Simulation summary

HSE06 hybrid DFT gives the point defect Cd_Ti in B11 TiAu [P4/nmm] (on 1 of 16 sublattice sites) a DOS within ~0.4 eV of E_F of 0.452 states/eV per atom.